Computed values

We ran r²SCAN on a (010) slab of orthorhombic Si2N2O [Cmc2_1, #36] (sinoite structure, axes c < b < a, 16.5 Å slab, relaxed in the 1×1 cell, cut between atomic planes 1.37 Å apart, with N outermost on both sides, for the outermost O atom) and found that its z − z_bulk (z along the outward surface normal) is 0.50 Å, its in-plane displacement from the bulk position is 0.14 Å, its Bader effective charge Q is -1.63 e and its closest O-Si contact is 1.622 Å.
We ran GGA-PBEsol on a kink in the close-packed ledges of alternating A and B character on the (0001) surface plane of hexagonal Ti [P6_3/mmc, #194] (unreconstructed kinked (-1 3 -2 18) surface with 9.0 Å terraces and a kink every 7.2 Å, A/B step average, mean over Ti sites with CN = 11 (r_cut = 3.41 Å)) and found that its atomic shift from the bulk-truncated position perpendicular to the vicinal plane (positive toward the vacuum) is -0.05 Å, its mean bond strain with respect to the bulk crystal is -1.4 % and its centre of the occupied d band (εd − EF) is -1.25 eV.
We ran GGA-PBEsol on the step along [010] on the (100) surface of Ni [Fm-3m] (unreconstructed, one layer high, from the vicinal (401) surface with terraces 6.9 Å wide, for the Ni atom with 11 neighbours within 2.94 Å) and found that its atomic shift from the bulk-truncated position perpendicular to the vicinal plane (positive toward the vacuum) is 0.04 Å, its mean bond strain with respect to the bulk crystal is -0.5 %, its centre of the occupied d band (εd − EF) is -2.04 eV and its magnetic moment on the atom is 0.65 μB.
When the (100) surface of CuBe [Pm-3m] (16.0 Å slab, relaxed in the 1×1 cell, cut between atomic planes 1.34 Å apart, with Cu outermost on one side and Be on the other, on the side cut with Be outermost, for the Be atom 2.49 Å below the outermost atom) is calculated with r²SCAN, the z − z_bulk (z along the outward surface normal) is -0.01 Å, the in-plane displacement from the bulk position is 0.00 Å, the Bader effective charge Q is 1.42 e and the closest Be-Cu contact is 2.314 Å.
We ran r²SCAN on a (111) slab of cubic RuTi [Pm-3m, #221] (15.9 Å slab, relaxed (1×1) cell, cleaved between planes 0.89 Å apart, Ti- and Ru-terminated faces, topmost Ru atom of the Ru-terminated face) (remark: r2SCAN probably overstates the clean faces' magnetism) and found that its z − z_bulk (z along the outward surface normal) is -0.24 Å, its in-plane displacement from the bulk position is 0.00 Å, its Bader effective charge Q is -1.01 e, its closest Ru-Ti contact is 2.37 Å and its magnetic moment on the atom is 0.14 μB.
We ran r²SCAN on a (110) slab of cubic TaN [Fm-3m, #225] (15.5 Å slab, relaxed in a 1×1 cell, cleaved through a shared atomic plane, N-terminated face (opposite face Ta-terminated), N atom 1.65 Å below the topmost atom) (remark: in r2SCAN the structure is unstable, or nearly so, even before it's strained; may depend on the slab's thickness; r2SCAN probably overstates the clean faces' magnetism; the clean faces are a reconstruction, which may need heat to form; the slab may have begun to change phase, so it may depend on the thickness; the slab has begun to turn into another phase) and found that its z − z_bulk (z along the outward surface normal) is -0.25 Å, its in-plane displacement from the bulk position is 0.12 Å, its Bader effective charge Q is -1.60 e and its closest N-Ta contact is 2.073 Å.
We ran r²SCAN on a (101) slab of tetragonal ZrO2 [P4_2/nmc, #137] (tetragonal structure, 17.8 Å slab, relaxed in the 1×1 cell, cut between atomic planes 1.17 Å apart, with O outermost on both sides, for the outermost O atom) and found that its z − z_bulk (z along the outward surface normal) is -0.08 Å, its in-plane displacement from the bulk position is 0.12 Å, its Bader effective charge Q is -1.34 e and its closest O-Zr contact is 2.043 Å.
When the (100) surface of PbSe [Fm-3m] (15.4 Å slab, relaxed in the 1×1 cell, cut between atomic planes 3.09 Å apart, with Pb and Se outermost on both sides, for the Pb atom 0.05 Å below the outermost atom) is calculated with r²SCAN, the z − z_bulk (z along the outward surface normal) is -0.15 Å, the in-plane displacement from the bulk position is 0.00 Å, the Bader effective charge Q is 0.94 e and the closest Pb-Se contact is 2.895 Å.
We ran GGA-PBEsol on the step along [001] on the (110) surface of Ir [Fm-3m] (unreconstructed, one layer high, from the vicinal (210) surface with terraces 4.1 Å wide, for the Ir atom with 11 neighbours within 3.25 Å) and found that its atomic shift from the bulk-truncated position perpendicular to the vicinal plane (positive toward the vacuum) is 0.04 Å, its mean bond strain with respect to the bulk crystal is -0.5 % and its centre of the occupied d band (εd − EF) is -3.65 eV.
We ran r²SCAN on the (100) surface of SrTiO3 [Pm-3m] (cubic perovskite structure, 15.6 Å slab, relaxed in the 1×1 cell, cut between atomic planes 1.95 Å apart, with Sr and O outermost on one side and Ti and O on the other, on the side cut with Ti and O outermost, for the Ti atom 0.09 Å below the outermost atom) (remark: in r2SCAN the structure is unstable, or nearly so, even before it's strained; may depend on the slab's thickness) and found that its z − z_bulk (z along the outward surface normal) is -0.11 Å, its in-plane displacement from the bulk position is 0.09 Å, its Bader effective charge Q is 2.27 e and its closest Ti-O contact is 1.845 Å.
We ran r²SCAN on a (10-10) slab of rhombohedral LiNbO3 [R3c, #161] (LiNbO3-type structure, 13.3 Å slab, relaxed in the 1×1 cell, cut between atomic planes 1.13 Å apart, with O outermost on both sides, on one of the slab's two faces, for the Li atom 0.72 Å below the outermost atom) (remark: a lower magnetic state may have been missed; a lower structure may be missing; may depend on the slab's thickness) and found that its z − z_bulk (z along the outward surface normal) is 0.34 Å, its in-plane displacement from the bulk position is 0.89 Å, its Bader effective charge Q is 0.92 e and its closest Li-O contact is 1.887 Å.
When a (001) slab of tetragonal SnO [P4/nmm, #129] (litharge structure, 19.1 Å slab, relaxed in the 1×1 cell, cut between atomic planes 2.48 Å apart, with Sn outermost on both sides, for the O atom 1.16 Å below the outermost atom) is calculated with r2SCAN+rVV10, the z − z_bulk (z along the outward surface normal) is 0.00 Å, the in-plane displacement from the bulk position is 0.00 Å, the Bader effective charge Q is -1.33 e and the closest O-Sn contact is 2.224 Å.
We ran r²SCAN on a (11-20) slab of hexagonal TiB2 [P6/mmm, #191] (AlB2-type, 16.6 Å thick slab, relaxed (1×1) surface cell, cleaved between atomic layers 1.51 Å apart, both faces terminated by Ti and B, B atom 1.50 Å below the topmost atom) and found that its z − z_bulk (z along the outward surface normal) is 0.03 Å, its in-plane displacement from the bulk position is 0.01 Å, its Bader effective charge Q is -0.75 e and its shortest B-B interatomic distance is 1.719 Å.
When a kink in the B step (close-packed, with a triangular microfacet) on the (111) surface of Pt [Fm-3m] (unreconstructed, from the vicinal (13 15 7) surface with kinks 9.7 Å apart and terraces 8.0 Å wide, for the Pt atom with 10 neighbours within 3.32 Å) is calculated with GGA-PBEsol, the atomic shift from the bulk-truncated position perpendicular to the vicinal plane (positive toward the vacuum) is 0.17 Å, the mean bond strain with respect to the bulk crystal is 0.4 % and the centre of the occupied d band (εd − EF) is -2.90 eV.
When a (11-20) slab of hexagonal IrAl3 [P6_3/mmc, #194] (Na3As-type, 17.1 Å thick slab, relaxed (1×1) surface cell, cleaved between atomic layers 2.13 Å apart, both faces terminated by Ir and Al, Al atom 0.05 Å below the topmost atom) is calculated with r²SCAN, the z − z_bulk (z along the outward surface normal) is 0.10 Å, the in-plane displacement from the bulk position is 0.05 Å, the Bader effective charge Q is 1.30 e and the closest Al-Ir contact is 2.573 Å.
We ran GGA-PBEsol on a kink in the [1-10]-oriented step on the (110) surface of cubic Cu [Fm-3m, #225] (kinked (10 11 -2) surface without reconstruction, kink separation 10.1 Å, terraces of width 9.4 Å, 10-coordinate copper atom counting bonds up to 3.03 Å) and found that its atomic shift from the bulk-truncated position perpendicular to the vicinal plane (positive toward the vacuum) is 0.02 Å, its mean bond strain with respect to the bulk crystal is -0.4 % and its centre of the occupied d band (εd − EF) is -2.69 eV.
When the (110) surface of AlSb [F-43m] (19.7 Å slab, relaxed in the 1×1 cell, cut between atomic planes 2.18 Å apart, with Al and Sb outermost on both sides, for the Al atom 0.79 Å below the outermost atom) is calculated with r²SCAN, the z − z_bulk (z along the outward surface normal) is -0.54 Å, the in-plane displacement from the bulk position is 0.47 Å, the Bader effective charge Q is 1.56 e and the closest Al-Sb contact is 2.642 Å.
We ran r²SCAN on a (100) slab of tetragonal CuAl2 [I4/mcm, #140] (C16 structure, 18.0 Å slab, relaxed in the 1×1 cell, a cut that shares one atomic plane's atoms between the two sides, with Al outermost on both sides, on one of the slab's two faces, for the outermost Al atom) and found that its outward displacement relative to the bulk-terminated position, lower of 2 distinct values is -0.34 Å, its outward shift from the ideal bulk position, largest of its 2 distinct values is -0.32 Å, its parallel (in-plane) displacement relative to the bulk-terminated site, smallest of its 2 distinct values is 0.10 Å, its lateral relaxation from the bulk lattice site (higher of 2 distinct values) is 0.56 Å, its net Bader charge, the lower of its 2 different values is 0.20 e and its q_Bader (higher of 2 distinct values) is 0.41 e.
We ran r²SCAN on a (01-12) slab of hexagonal WC [P-6m2, #187] (WC-type, 16.1 Å thick slab, relaxed (1×1) surface cell, cleaved between atomic layers 0.41 Å apart, opposite faces C- and W-terminated, W atom 1.15 Å below the topmost atom of the C-terminated face) (remark: r2SCAN probably overstates the clean faces' magnetism) and found that its z − z_bulk (z along the outward surface normal) is 0.22 Å, its in-plane displacement from the bulk position is 0.04 Å, its Bader effective charge Q is 1.75 e, its closest W-C contact is 2.169 Å and its magnetic moment on the atom is 0.02 μB.
We ran r²SCAN on a (10-10) slab of hexagonal SiC [P6_3mc, #186] (6H polytype, 16.0 Å slab, relaxed in the 1×1 cell, a cut that shares one atomic plane's atoms between the two sides, with Si and C outermost on both sides, for the Si atom 0.69 Å below the outermost atom) (remark: may depend on the slab's thickness) and found that its z − z_bulk (z along the outward surface normal) is 0.10 Å, its in-plane displacement from the bulk position is 0.00 Å, its Bader effective charge Q is 2.81 e, its closest Si-C contact is 1.823 Å and its magnetic moment on the atom is 0.02 μB.
When a (110) slab of cubic BeTe [F-43m, #216] (outermost Te atom of a relaxed 1×1 slab, Be–Te-terminated on both sides, thickness 20.0 Å, interlayer spacing 2.00 Å at the cleavage plane) is calculated with r²SCAN, the z − z_bulk (z along the outward surface normal) is 0.15 Å, the in-plane displacement from the bulk position is 0.09 Å, the Bader effective charge Q is -1.49 e and the closest Te-Be contact is 2.378 Å.
We ran r²SCAN on a (311) slab of cubic RuAl [Pm-3m, #221] (16.2 Å slab, relaxed (1×1) cell, cleaved between planes 0.45 Å apart, Ru- and Al-terminated faces, topmost Al atom of the Al-terminated face) (remark: r2SCAN probably overstates the clean faces' magnetism) and found that its z − z_bulk (z along the outward surface normal) is -0.18 Å, its in-plane displacement from the bulk position is 0.18 Å, its Bader effective charge Q is 1.44 e, its closest Al-Ru contact is 2.441 Å and its magnetic moment on the atom is 0.00 μB.
When the (101) surface of NbAl3 [I4/mmm] (D022 structure, 17.5 Å slab, relaxed in the 1×1 cell, cut between atomic planes 0.87 Å apart, with Al outermost on both sides, on one of the slab's two faces, for the Nb atom 1.59 Å below the outermost atom) is calculated with r²SCAN (remark: r2SCAN probably overstates the clean faces' magnetism), the z − z_bulk (z along the outward surface normal) is 0.03 Å, the in-plane displacement from the bulk position is 0.00 Å, the Bader effective charge Q is -0.38 e and the closest Nb-Al contact is 2.721 Å.
When a (11-22) slab of hexagonal Ru [P6_3/mmc, #194] (slab thickness 16.0 Å, relaxed 1×1 surface cell, interlayer spacing at the cut 1.14 Å, Ru at a depth of 0.99 Å from the outermost atom) is calculated with r²SCAN, the z − z_bulk (z along the outward surface normal) is 0.01 Å, the in-plane displacement from the bulk position is 0.02 Å, the Bader effective charge Q is -0.03 e and the shortest Ru-Ru interatomic distance is 2.61 Å.